DFT results

Ga4Al3Sb2As5 (Imm2)
functional: PBE0
calculated smallest direct gap: 1.778 eV

Be$_7$HgS$_6$Se$_2$ (P3m1)
functional: HSE06
calculated smallest direct gap: 2.093 eV
median energy of the optical transitions: 8.004 eV